Simulation summary

Q: What does MACE-MPA-0 (machine-learned potential) give for rhombohedral Pd4 S7 Se1 (space group R3)?
A: The ΔEf is -0.2 eV atom⁻¹.

Task: estimate the rVV10 result for a nanosheet of monoclinic Cr1 O6 Pd2 (space group C2/m) (1 layer).
Answer: ΔEf -0.9 eV atom⁻¹

Q: What does DFT-PBEsol give for orthorhombic Au3 La3 Y2 (space group Immm)?
A: The ΔEf is -0.6 eV atom⁻¹.

Task: estimate the DFT-r2SCAN result for hexagonal Cu3 Ti4 (space group P6/mmm).
Answer: ΔEf -0.1 eV atom⁻¹

Q: What does r2SCAN+rVV10 give for tetragonal Ni1 Ru4 Zr5 (space group P4/mmm) (remark: doubtful: it includes the strain energy of another functional's geometry)?
A: The ΔEf is -0.6 eV atom⁻¹.

Task: estimate the WC result for pyrite-type GeN2 (space group Pa-3) (remark: doubtful: it includes the strain energy of another functional's geometry).
Answer: ΔEf 0.1 eV atom⁻¹

Q: What does WC give for orthorhombic Au3 La3 Pd2 (space group Cmcm) (remark: doubtful: it includes the strain energy of another functional's geometry)?
A: The ΔEf is -0.8 eV atom⁻¹.

Task: estimate the DFT-PBEsol result for hexagonal As1 Rh1 Zr1 (space group P-62m).
Answer: ΔEf -1.1 eV atom⁻¹